First-principles data

compound & space group & system & theory & remark & result \\
\hline
HfTiZr4Si4 & P4/m & -1% biaxial strain in the (001) plane & PET-OMat-S (machine-learned potential) & - & atomic volume 18.0 Å³/atom \\
hafnium vanadium telluride (Hf3VTe8) & R-3m, #166 & - & DFT-LDA & doubtful & density of states N(E) averaged over approximately E_F ± 0.4 eV 0.489 states/eV per atom; max. atomic spin moment m_s 1.287 Bohr magnetons \\
tantalum palladium platinum germanide (Ta2PdPtGe2) & Pmc21, #26 & - & MACE-MPA-0 (machine-learned potential) & without LO-TO splitting & highest Γ-point phonon frequency 256 cm-1 \\
palladium telluride (Pd6Te) & R-3m, #166 & - & PET-OMat-S (machine-learned potential) & - & enthalpy of formation -0.15 eV atom⁻¹ \\
NaAl2S3I & Cm, #8 & in the unit cell of AgAl2S3I & TASK & doubtful & directional harmonic mean hole mass ⟨1/m_h*⟩⁻¹ 0.819 mₑ \\
intermetallic WFe3Ni4 & I4/mmm, #139 & - & MS-PBEl & - & magnetic moment per atom 1.06 μB/atom \\
calcium rhodium arsenide (CaRhAs) & P213, #198 & at 6 gigapascals & SCAN+rVV10 & - & density of states N(E) averaged over approximately E_F ± 0.4 eV 0.280 states/eV per atom \\
intermetallic LaIrPd & Imma, #74 & - & rMS-RPBEl & - & density of states N(E) averaged over approximately E_F ± 0.2 eV 0.662 states/eV per atom \\